DFT results

CpHf(NMe2)3 adsorbed on clean Ni(111), molecular adsorption, coverage 1.20 nm⁻² by r2SCAN+rVV10 (remark: partly dissociated, with a bond stretched by over 18%) => shortest bond from adsorbate Hf to surface Ni 2.63 Å, shortest bond from adsorbate C to surface Ni 1.98 Å, shortest bond from adsorbate N to surface Ni 2.08 Å, maximum change in Hf–C bond length upon adsorption 2.634 Å, maximum change in Hf–N bond length upon adsorption 0.101 Å, largest C-C bond length change upon adsorption 0.054 Å